DFT results

Task: estimate the RPBE on rescaled rev-vdW-DF2 geometries result for C49-TiSi2(021), Si-terminated, with one Si at 0.3 Å depth replaced by Br (axes a < c < b, Br relaxes off the site) (remark: the same calculation in rev-vdW-DF2 missed its lab check on pure metals; the real surface would probably be partly covered by its own adatoms).
Answer: E_f(Br_Si) vs. HBr(g) − 0.5 H2(g) and solid Si -0.58 eV and seg. energy (ref. like site at depth 5.1 Å, negative favors this site) -3.89 eV